First-principles data

| Formula | System | Theory | Remark | Mixing energy relative to isostructural BiOCl and YOCl sheets [meV/atom] |
|---|---|---|---|---|
| YBi3O4Cl4 | isolated sheet | PBE | doubtful: it includes the strain energy of another functional's geometry | 9.856 |
| YBiO2Cl2 | isolated sheet | PBEsol | doubtful: the cell and its end members may not have kept one structure | 9.127 |